Computed values

| Crystal | Space group | Case | Theory | Remark | Surface energy γ [J m⁻²] |
|---|---|---|---|---|---|
| monoclinic Nb$_{2}$W$_{3}$Mo$_{2}$ | C2/m | (100) surface plane, 14.8 Å thick film | DFT (PBEsol) | doubtful: it includes the strain energy of another functional's geometry | 3.41 |
| thortveitite-type Cd2As2O7 | C2/m | (110) surface, 16.4 Å film | DFT (PBEsol) | - | 0.46 |
| cubic Li$_{2}$AgGe | Fm$\bar{3}$m | (110) surface plane, 8.7 Å thick film | PET-OMat-S (machine-learned potential) | - | 0.56 |
| NiAs-type CrSe | P63/mmc | (10-10) surface, 6.5 Å film | CHGNet 0.3.0 (machine-learned potential) | not the ground state | 0.25 |
| Li2MnCoAs2 | P-4m2 | (001) surface, 12.5 Å film | DFT (PBE) | doubtful | 0.33 |
| rhombohedral GaInO$_{3}$ | R$\bar{3}$ | (0001) surface plane, 9.4 Å thick film | DFT (PBEsol) | - | 1.17 |
| hexagonal FeCo$_{3}$ | P$\bar{6}$m2 | (11$\bar{2}$0) surface plane, 6.1 Å thick film | EAM (force field) | - | 2.16 |
| orthorhombic LaSO | Cmce | (110) surface plane, 8.0 Å thick film | SevenNet-0 (machine-learned potential) | - | 0.73 |
| rhombohedral ScCdInO$_{4}$ | R3m | (11$\bar{2}$0) surface plane, 5.2 Å thick film | DFT (LDA) | doubtful: it includes the strain energy of another functional's geometry | 1.30 |
| ilmenite-type potassium metaantimonate | - | (10$\bar{1}$1) surface plane, 13.6 Å thick film | DFT (PBEsol) | - | 0.66 |
| tetragonal Cu$_{2}$TlSe$_{2}$ | I4/mmm | (100) surface plane, 5.7 Å thick film | PET-MAD-S 1.6 (machine-learned potential) | - | 0.42 |
| trigonal InAl$_{2}$N$_{2}$P | P3m1 | (11$\bar{2}$0) surface plane, 3.5 Å thick film | DFT (r2SCAN) | - | 0.75 |
| monoclinic Ba$_{3}$Cd$_{2}$As$_{4}$ | C2/m | (010) surface plane, 7.0 Å thick film | DFT (PBE) | - | 0.62 |
| orthorhombic TiGeSi | Fdd2 | (010) surface plane, 6.4 Å thick film | DFT (LDA) | - | 2.06 |
| TaNb2N3 | Amm2 | (010) surface, 5.9 Å film | DFT (PBE) | - | 2.87 |
| rhombohedral GST124 (GeSb$_{2}$Te$_{4}$) | R$\bar{3}$m | (10$\bar{1}$1) surface plane, 7.3 Å thick film | DFT (PBEsol) | - | 0.35 |